Simulation summary

PBE0 predicts that rutile-type MgH2 (structure from r2SCAN relaxation) has a calculated least direct gap of 6.52 eV.
r2SCANh gives hexagonal InGaO3 [P63/mmc] a calculated least direct gap of 3.39 eV. In the lab, InGaO3 (β-Ga2O3 type, C2/m) shows a band gap of 3.3 eV (approximate).
DD-r2SCANH gives rhombohedral B4C [R-3m] (on the r2SCAN structure) a calculated least direct gap of 2.64 eV. Experiment gives B4C (R-3m) a band gap of 2.09 eV (boron carbide, exact stoichiometry not stated; later revised value).
HSE06 predicts that Sn2P2Se6 [P21/c] has a calculated least direct gap of 2.13 eV. In the lab, Sn2P2Se6 (P21/c) shows a band gap of 1.73 eV (single crystal).
r2SCAN+D3 gives Na2Be4(B2O5)(BO3)2 [P1] a calculated least direct gap of 5.70 eV.
PBE+D3 gives Cs3Bi2I6Cl3 [P-3m1] a calculated least direct gap of 2.01 eV. Experimentally, Cs3Bi2I6Cl3 (P-3m1) has an optical gap of 2.07 eV.
B3LYP predicts that Rb2In2(Te4O10)(TeO3)2 [P-1] has a calculated least direct gap of 4.76 eV.
BEEF-vdW predicts that rock-salt LiCl [Fm-3m] has a calculated least direct gap of 6.50 eV. Measurements on LiCl (Fm-3m) find a band gap of 9.3 eV (NaCl structure).